According to DFT-PBE, δ-Pd2Al3 (P-3m1) has a cell volume per atom of 16.3 Å3/atom. At the DFT-PBE level, monoclinic CdCuW2O8 (P2) shows a cell volume per atom of 12.3 Å3/atom. At the MACE-MPA-0 (machine-learned potential) level, monoclinic SbP4TaO10 (Pc) ((010) biaxial strain, ε = -1.5%) shows a cell volume per atom of 15.0 Å3/atom. According to DFT-PBE, orthorhombic NaInSTe (Pmm2) has a cell volume per atom of 25.6 Å3/atom.